First-principles data

We ran GW (G0W0@PBE) on ordered Hf0.5Ti0.5O2 (space group I-4m2, tetragonal) (-2.4% biaxial strain in the (001) plane) and found that its theoretical minimum direct energy gap is 4.460 eV.

We ran r2SCAN+D3(BJ) on ZrTiCl8 (space group P2) (+1.5% biaxial strain in the (001) plane, other dimensions held) and found that its theoretical minimum direct energy gap is 2.809 eV.

We ran GLLB-SC on AsHfI (space group P3m1, trigonal) and found that its theoretical minimum direct energy gap is 2.558 eV.

When ordered WS0.75Te1.25 (space group P3m1, trigonal) is calculated with HSE06, the theoretical minimum direct energy gap is 0.730 eV.

When Al4TeSeS2 (space group P3m1) (at 1.5 GPa) is calculated with HSE06@PBE, the theoretical minimum direct energy gap is 1.985 eV.

We ran HSE06@PBE on MgCdSn2O6 (space group R3) (at 3 GPa) and found that its theoretical minimum direct energy gap is 3.321 eV.

We ran PBEsol on HgCdSnSe2S2 (space group C2) (on the lattice of HgZnSnSe2S2) and found that its theoretical minimum direct energy gap is 0.565 eV.

We ran LDA on rhombohedral tetraaluminium tricarbide (space group R-3m, rhombohedral) (+1.5% biaxial strain in the (0001) plane) and found that its theoretical minimum direct energy gap is 1.986 eV.